DFT results

1. EuPdF₆ (#148): r2SCAN meta-GGA magnetic moment per atom 0.9 μB per atom
2. Mg8AuGa2 (Immm): r2SCAN meta-GGA minimum magnesium–gold bond distance d_min 2.79 Å, minimum magnesium–gallium bond distance d_min 2.82 Å, shortest Mg–Mg distance 2.94 Å